| Crystal | Space group | System | Functional | Remark | Result |
|---|---|---|---|---|---|
| beta-Si3N4 | P63/m | Al(Si)-V(N) associate, charge -1, spin 1/2, on the N site with 3 Si at a mean 1.73 Å, about Cs symmetry, nucleus: N with 3 Si at 1.72 to 1.76 Å, 1.76 Å from the atom with the most spin, mean of 2 alike | HSE06 | - | ¹⁴N isotropic hyperfine coupling constant 16.2 MHz; dipolar hyperfine coupling T of ¹⁴N (A∥ = A_iso + 2T) 2.12 MHz; C_Q(¹⁴N) -2.31 MHz; EFG asymmetry parameter η 0.10; site spin magnetisation (Voronoi-cell integration) 0.043 electrons; s-orbital spin population in the atom's PAW sphere 0.005 electrons |
| Si2N2O | Cmc21 | V(O)-V(Si) associate, charge -1, spin 1/2, about C1 symmetry, nucleus: N with 3 Si at 1.71 to 1.76 Å, 2.66 Å from the atom with the most spin | r2SCAN on HSE06 geometries | in a test radical the isotropic part was over 25% off the all-electron value | ¹⁴N isotropic hyperfine coupling constant 8.56 MHz; dipolar hyperfine coupling T of ¹⁴N (A∥ = A_iso + 2T) 2.60 MHz |
| AlN | - | As(Al) defect, charge -1, spin 1/2, about Cs symmetry, nucleus: N with 3 Al at 1.82 to 1.83 Å, 2.49 Å from the atom with the most spin | r2SCAN on HSE06 geometries | this charge is never the stable one; in a test radical the isotropic part was over 25% off the all-electron value | ¹⁴N isotropic hyperfine coupling constant 61.4 MHz; dipolar hyperfine coupling T of ¹⁴N (A∥ = A_iso + 2T) 10.2 MHz |
| GaN | - | H(i) defect, charge 0, spin 1/2, about C3v symmetry, nucleus: N with 4 Ga at 1.94 to 1.96 Å, 2.43 Å from the atom with the most spin, mean of 3 alike | PBEsol on HSE06 geometries | this charge is never the stable one | ¹⁴N isotropic hyperfine coupling constant 10.3 MHz; dipolar hyperfine coupling T of ¹⁴N (A∥ = A_iso + 2T) 2.35 MHz; C_Q(¹⁴N) -0.07 MHz; site spin magnetisation (Voronoi-cell integration) 0.044 electrons |